DFT results

compound; case; functional; remark; segregation energy from a substitutional site in bulk IrAl (negative if bound) (most stable site) [eV]
Ti_Al at the Σ3 (112)[1-10] STGB in CsCl-type IrAl; solute coverage of one atom per 0.88 nm²; DFT (r2SCAN); not checked against measurements; -0.29